Computed values

Formula & Symmetry & Method & Remark & Result \\
\hline
BiCu$_2$AlSe$_4$ & I-42m, #121 & r2SCAN+SOC & The undoped crystal's own electrons and holes change the coefficient by 10 μV/K or more up to 10¹⁹ per cm³ at 300 K, up to 10²⁰ at 600 K and up to 10²⁰ at 900 K, and the second set's often at heavier doping and lower temperature too. Those values hang on the gap, and on giving electrons and holes the same relaxation time. r2SCAN usually makes a gap too narrow. HSE06 gives these bands a gap of 0.38 eV & undoped conductivity σ divided by scattering time τ at 300 K 0.26 ×10¹⁸ per Ω m s; undoped conductivity σ divided by scattering time τ at 600 K 2.2 ×10¹⁸ per Ω m s; undoped conductivity σ divided by scattering time τ at 900 K 5.3 ×10¹⁸ per Ω m s \\
TlTbTe$_2$ & R-3m, #166 & HSE06 & - & undoped conductivity σ divided by scattering time τ at 600 K 0.00088 ×10¹⁸ per Ω m s; undoped conductivity σ divided by scattering time τ at 900 K 0.031 ×10¹⁸ per Ω m s \\
IrSF & P3m1, #156 & HSE06+SOC & - & undoped conductivity σ divided by scattering time τ at 900 K 7e-05 ×10¹⁸ per Ω m s \\
SbSe$_2$ & C2/m, #12 & HSE06+SOC & - & intrinsic conductivity per unit relaxation time (σ/τ) along the best-conducting principal axis at T = 600 K 0.00029 ×10¹⁸ per Ω m s; intrinsic conductivity per unit relaxation time (σ/τ) along the best-conducting principal axis at T = 900 K 0.021 ×10¹⁸ per Ω m s; second-largest principal value of intrinsic σ/τ at 600 K 0.00025 ×10¹⁸ per Ω m s; second-largest principal value of intrinsic σ/τ at 900 K 0.016 ×10¹⁸ per Ω m s; relaxation-time-normalized conductivity at 600 K (undoped, third-highest principal value) 0.00011 ×10¹⁸ per Ω m s; relaxation-time-normalized conductivity at 900 K (undoped, third-highest principal value) 0.0084 ×10¹⁸ per Ω m s \\